Simulation summary

- layered LiNbO₂, temperature: 300, mass of: Li, mass: 1.0: Boltzmann equation in r2SCAN, with Li's mass set to 1 share of the lattice thermal conductivity that is tunnelling between modes at 300 K by the Boltzmann equation in r2SCAN, with one element's mass changed 0.19 %, share of the heat-carrying phonons' scattering that is by four-phonon collisions at 300 K by the Boltzmann equation in r2SCAN, with one element's mass changed 4.4 %, free path beyond which half of the heat is carried at 300 K by the Boltzmann equation in r2SCAN, with one element's mass changed 58.1 nm, lattice thermal conductivity along a at 300 K by the Boltzmann equation in r2SCAN, with one element's mass changed 82.27 W/(m K), lattice thermal conductivity along b at 300 K by the Boltzmann equation in r2SCAN, with one element's mass changed 82.27 W/(m K), lattice thermal conductivity along c at 300 K by the Boltzmann equation in r2SCAN, with one element's mass changed 16.44 W/(m K)